With WC, we obtain for Pb3ZnS4 (P-43m) (remark: doubtful: it includes the strain energy of another functional's geometry) a formation energy from the elements of -0.35 eV per atom.

Calculations on Sc2Bi2Sb2Te9 (Cm) with PET-MAD-S 1.6+D3(BJ) (machine-learned potential) yield a formation energy from the elements of -0.62 eV per atom.

Calculations on Zr2WSi2 (P4/mbm) with PET-MAD-S 1.6 (machine-learned potential) yield a formation energy from the elements of -0.78 eV per atom.

Calculations on Y6Rh2Al5ZnGe4 (Amm2) with DFT-PBEsol yield a formation energy from the elements of -0.91 eV per atom.

Calculations on Ca3Sc3Ge2TaO14 (P321) with MACE-MPA-0 (machine-learned potential) yield a formation energy from the elements of -3.03 eV per atom.

With RPA@r2SCAN, we obtain for NbTaV2C4 (C2/m) a formation energy from the elements of -0.57 eV per atom.

With PET-OMat-S (machine-learned potential), we obtain for Os4Pd5 (I4/mmm) a formation energy from the elements of 0.17 eV per atom.

Calculations on LiZrPt2 (P4/mmm) with DFT (LDA) yield a formation energy from the elements of -0.88 eV per atom.

Calculations on Rh2Al2Si (P-3m1) with MACE-MPA-0 (machine-learned potential) yield a formation energy from the elements of -0.80 eV per atom.

With DFT-PBEsol, we obtain for MgNi2Si3 (I4/mmm) a formation energy from the elements of -0.38 eV per atom.

With DFT-r2SCAN, we obtain for Au2SnSb (P-6m2) a formation energy from the elements of -0.08 eV per atom.

Calculations on Ba4Zn6AlTlSn8 (I-42m) with DFT-PBEsol yield a formation energy from the elements of -0.42 eV per atom.

Calculations on WIr2 (C2/m) with DFT-r2SCAN yield a formation energy from the elements of -0.23 eV per atom.

With PET-OMat-S (machine-learned potential), we obtain for Ti3NbCoAl5 (P4mm) a formation energy from the elements of -0.42 eV per atom.

With RPA@r2SCAN, we obtain for CuBiS2 (R-3m) a formation energy from the elements of -0.33 eV per atom. Experimentally, CuBiS2 (Pnma) has a formation enthalpy of -0.3581 eV/atom (298 K, EMF).

Calculations on WGa2OF5 (I4mm) with DFT-PBEsol yield a formation energy from the elements of -1.92 eV per atom.

Calculations on AuTaNbSb3 (I2_12_12_1) with r2SCAN-L (remark: doubtful: it includes the strain energy of another functional's geometry) yield a formation energy from the elements of -0.08 eV per atom.

With DFT-r2SCAN, we obtain for Ta3Mn7FeAl (P3m1) a formation energy from the elements of -0.04 eV per atom.

Calculations on RhPt7 (Fm-3m) with PET-OMat-S (machine-learned potential) yield a formation energy from the elements of 0.00 eV per atom.

With MACE-MPA-0 (machine-learned potential), we obtain for Rh4PtNi (Pm) a formation energy from the elements of 0.04 eV per atom.

With PET-OMAD-S (machine-learned potential), we obtain for Pt3Au (Cmmm) a formation energy from the elements of 0.04 eV per atom.

Calculations on SnBi2HfO6 (R3) with DFT-HSE06 yield a formation energy from the elements of -1.78 eV per atom.

With DFT-r2SCAN, we obtain for CdV2O6 (P-31m) a formation energy from the elements of -2.26 eV per atom.

Calculations on SnHg2Zn3Te6 (C2) with DFT-HSE06 (remark: doubtful: it includes the strain energy of another functional's geometry) yield a formation energy from the elements of -0.21 eV per atom.